Simulation summary

quartz (SiO2) (P3221), Pb_Si center, charge +1, spin 1/2, about C1 symmetry, nucleus: O with 1 Si at 1.70 Å and 1 Pb at 2.21 Å, with the most spin
functional: HSE
remark: HSE06, which gave the structure, may spread the hole too far
p-orbital spin population in the atom's PAW sphere: 0.674 electrons

β-Si3N4 (P63/m), Y_Si center, charge +1, spin 1, about Cs symmetry, nucleus: N with 2 Si at 1.68 Å and 1 Y at 2.20 Å, 3.0 Å from the atom with the most spin
functional: HSE
p-orbital spin population in the atom's PAW sphere: 0.021 electrons

monoclinic HfO2, Sn_Hf center, charge +1, spin 1/2, about C1 symmetry, nucleus: O with 2 Hf at 2.05 to 2.08 Å and 1 Sn at 2.10 Å, 2.71 Å from the atom with the most spin
functional: HSE
p-orbital spin population in the atom's PAW sphere: 0.034 electrons

alpha-Al2O3 (R-3c), Sb on Al's site, charge -3, spin 1/2, about C1 symmetry, nucleus: O with 3 Al at 1.77 to 1.92 Å and 1 Sb at 2.12 Å, 2.12 Å from the atom with the most spin
functional: HSE
remark: this charge is never the stable one
p-orbital spin population in the atom's PAW sphere: 0.025 electrons